Calculated properties

ScAl in Pm-3m, unsupported 1.43-nm-thick nanosheet with (110) faces, made, number of atomic layers N = 6 by r²SCAN → optimized spacing between layers 1 and 2, counted from the top surface 2.406 angstrom, optimized spacing between layers 2 and 3, counted from the top surface 2.459 angstrom, optimized spacing between layers 3 and 4, counted from the top surface 2.365 angstrom
amorphous InZnO_x (In/Zn = 2/1), O atom (neighbours In at 2.03 Å (which has 6 O), In at 2.07 Å (6 O), In at 2.13 Å (6 O)), non-defective cell, melt-quench realization 1, spectrum broadened by 1 eV, photon energies calibrated using the experimental ZnO peak by r²SCAN with a full core hole (remark: such values missed their lab check; a learned potential made the glass) → O K-edge absorption threshold (taken at a cross-section of 0.25 Mb) 531.27 eV, center of gravity of the O K-edge absorption from 528 to 548 eV 538.72 eV, E_peak (O K-edge XAS, peak 1 of 3) 533.3 eV, absorption peak position E_peak at the O K edge (peak 2 of 3) 538.7 eV, hν at O K-edge XAS peak 3 of 3 541.3 eV
aqueous conversion of [La(C2H4NO2)2(H2O)5]⁺ (capped square antiprismatic, singlet, ligand bound by 2 amine N and 2 carboxyl O) to [La(C2H4NO2)2(H2O)4]⁺ (dodecahedral, singlet, ligand bound by 2 amine N and 2 carboxyl O), balanced by liquid water; ligand, in any protonation state: glycinate by ωB97M-V/SMD//B3LYP-D4 with no outer waters (remark: not checked against measurements) → ΔG° at 25 °C 1.0 kJ mol⁻¹
pristine copper (111) substrate, C atom (bonded to 3 H and N; one of 4 alike) of intact adsorbed SiH2(NMe2)2, coverage 1.14 × 10¹⁴ cm⁻² by r²SCAN+rVV10 → C-H bond length (min) 1.09 angstrom, d_max(C–H) 1.10 angstrom, interatomic distance between bonded C and N atoms 1.45 angstrom, vertical position with respect to the top non-H surface atom prior to adsorption 3.6 angstrom